First-principles data

GGA-PBE run on ordered Ga1.5Al0.5O3 [Cm] finished: shortest distance from Ga to its first shell of neighbours = 1.855 Å, longest distance from Ga to its first shell of neighbours = 2.097 Å
GGA-PBEsol run on ordered Ga0.75Al0.25N [Cm] finished: shortest distance from Ga to its first shell of neighbours = 1.935 Å, longest distance from Ga to its first shell of neighbours = 1.960 Å
GGA-PBEsol run on Li2SrGa2 [I4/mmm], +1% isotropic strain within the (001) plane (remark: doubtful) finished: shortest distance from Ga to its first shell of neighbours = 2.410 Å
GGA-PBEsol run on ordered Ga0.75Al0.25As [Pm] finished: shortest distance from Ga to its first shell of neighbours = 2.459 Å, longest distance from Ga to its first shell of neighbours = 2.473 Å